- Ag₈LaTe₆ (R3̄), (101̄1)-oriented surface, 12.6 Å thin film: HISS theoretical E_g 0.00 eV
- SnAlLiSe₄ (Imma): OFR2 lowest photon energy hν with α ≥ 10 μm⁻¹ 2.533 eV, reflectance R at λ = 589 nm 26.66 %, refractive index at 589 nm 3.105, optical constant k at λ = 589 nm 0.291, refractive index at 193 nm 1.667, optical constant k at λ = 193 nm 2.259